HSE gives monoclinic Cu2CdSiS3Se (010) in Cm (7.7 Å thin film) a calculated minimum direct band gap of 2.650 eV.
PET-MAD-S 1.6 (machine-learned potential) gives orthorhombic Sc3Au3ZnSn2 in Amm2 a Debye temperature ΘD from the average sound velocity of 201.3 K.
rVV10 predicts that triclinic BaV2F12 in P1 has a formation energy per atom of -3.11 eV/atom.
GGA-PBEsol gives SnCdHg2Se4 in I-42m a formation energy per atom of -0.26 eV/atom.
r²SCAN gives a 2D slab of trigonal Fe2Ga2S5 in P-3m1 (2-layer-thick film) (remark: not the ground state) a CBM depth below vacuum of 3.93 eV.
GGA-PBEsol predicts that a slab model of the (11-20) surface of IrRhNi2Al4 (~8 Å thick ({110} of the parent cubic lattice), outermost Al replaced by Ga) has a vacuum work function of 4.93 eV.
HSE12s gives tetragonal Pb2Sn2Te3S in P4/mmm a calculated E_gap of 0.00 eV.
GGA-PBEsol gives trigonal Sr2CaAg3 (10-10) in P-3m1 (9.3 Å thin film) a mean density of states in a window of roughly ±0.2 eV centred on EF of 0.732 states/eV per atom.
GGA-PBEsol predicts that a neutral Pt-site vacancy in tetragonal CrMn2Pt in P4/mmm (32-atom supercell, referenced to the pure elements) (remark: doubtful) has an E_form of 3.88 eV.
HSE predicts that Hf replacing vanadium in CsCl-type VRu (1 in every 16 substituted) (remark: doubtful: it includes the strain energy of another functional's geometry) has a substitutional energy of -0.64 eV.
mBEEF predicts that a neutral N self-interstitial in rhombohedral YScN2 in R3m (48-atom host supercell) has a net spin magnetization integrated over the cell of 0.996 μB and a largest atomic spin magnetic moment of 0.227 μB.
DFT-LDA gives Cd replacing Al (site 2 of 2) in tetragonal NbNiAl2 in I-4m2 (Cd doping level: 25%) a mean density of states in a window of roughly ±0.4 eV centred on EF of 0.746 states/eV per atom.
r²SCAN gives trigonal SrRuFeO6 in P312 (remark: doubtful: the gap is so narrow that the bands may be inverted) a conduction-band effective mass of 2.87 m_0.
vdW-DF-cx gives trigonal Cd3S2Te (11-20) in P3m1 (8.5 Å thin film) a calculated E_gap of 1.53 eV.
MEAM (force field) predicts that tetragonal MnFe2Ni3 (100) in P4/nmm (3.5 Å thin film) has a surface energy of 1.97 J/m².
r²SCAN predicts that orthorhombic Y2NiP (110) in Amm2 (8.3 Å thin film) has a vacuum work function of 3.06 eV.
optB88-vdW gives monoclinic Hf2CoSn (100) in P21/m (10.9 Å thin film) a mean density of states in a window of roughly ±0.2 eV centred on EF of 0.770 states/eV per atom.
HSE gives Mn substituting for Ni in Ni2B in I4/mcm (1 in 16) a mean density of states in a window of roughly ±0.4 eV centred on EF of 0.323 states/eV per atom, a spin polarisation in the vicinity of the Fermi level of -1.97 %, a net spin magnetization integrated over the cell of 5.079 μB and a largest atomic spin magnetic moment of 3.736 μB.
HSE06@PBE gives a 2D slab of trigonal InGaSe2 in P3m1 (1-layer slab) (remark: doubtful) an IP of 6.25 eV.
GGA-PBEsol predicts that orthorhombic Sc2NiIn2Sn4 (100) in Cmmm (6.3 Å thin film) has a vacuum work function of 4.14 eV.
Measurements on undoped MgTe (phase not stated) find a band gap of 3.49 eV. HSE predicts that P replacing Te in NiAs-type MgTe in P63/mmc (1 in every 24 substituted) has a calculated maximum bandgap in the neighbourhood of the Fermi energy of 1.486 eV and a calculated HOMO-LUMO gap of 0.000 eV.
r²SCAN predicts that a neutral Pb-site vacancy in rhombohedral CsPbF3 (30-atom host supercell) has a mean radial shift ⟨Δr⟩ of the defect's first neighbours (negative if inward) of 0.379 Å and a displacement d_max of the most displaced host atom of 0.853 Å.
EAM (force field) gives trigonal Ni4Co8PdPt3 in P3m1 a Debye temperature ΘD from the average sound velocity of 319.2 K.
PET-MAD-S 1.6 (machine-learned potential) predicts that orthorhombic Ag2AlF5 in Immm (remark: without LO-TO splitting) has a maximum zone-center phonon frequency (no LO-TO splitting) of 603 cm^-1.